{"formula": "one Na atom on a free-standing trigonal-prismatic (1H) WSe2 monolayer missing two adjacent Se atoms from its upper face", "case": "relaxed adsorption geometry, approach from above, periodic sheet of 79 atoms", "xc": "HSE06+rVV10 on r2SCAN+rVV10 geometries", "E_HOMO vs. vacuum level on the side with the atom [eV]": -4.56, "bottom empty electronic level, measured from the vacuum level on the side where the atom sits [eV]": -3.68}
{"formula": "Ti adatom on a free-standing 1T-ZrS2 monolayer containing a single top-layer S vacancy", "case": "relaxed adsorption geometry, approach from above, periodic sheet of 47 atoms", "xc": "HSE06+rVV10 on r2SCAN+rVV10 geometries", "E_HOMO vs. vacuum level on the side with the atom [eV]": -4.95, "bottom empty electronic level, measured from the vacuum level on the side where the atom sits [eV]": -4.60}